ScInN₂ (space group C2/m, #12), biaxial ε∥ = +0.8%, (001) plane by PET-MAD-S 1.6 (machine-learned potential) → energy relative to the unstrained structure 1.704 meV per atom, mean in-plane stress (negative in compression) 2.827 GPa
MnZnSe2 (space group P3m1), -2.4% biaxial strain in the (11-20) plane, other dimensions held by MACE-MPA-0 (machine-learned potential) → energy relative to the unstrained structure 10.15 meV per atom, mean in-plane stress (negative in compression) -2.834 GPa